Simulation summary

Task: estimate the LDA result for cubic Sn-Ga compound Sn3Ga [Pm-3m] (lattice fixed to that of Cu3Ga) (remark: doubtful).
Answer: Fermi velocity averaged over the Fermi surface 14.25 10⁵ m/s

Task: estimate the HSE06 result for monoclinic lanthanum molybdenum oxide La2Mo4O15 [P2_1/c].
Answer: calculated energy band gap 4.71 eV

Task: estimate the r2SCAN+D3(BJ)-ATM result for monoclinic C2F3N [P2_1/c] (under 1.5 GPa).
Answer: volume per atom 12.7 Å3/atom

Task: estimate the PET-OMat-S (machine-learned potential) result for tetragonal Al-Nb-Mo compound AlNb2Mo [P4/mmm] (remark: without LO-TO splitting).
Answer: highest Γ-point phonon frequency 290 cm-1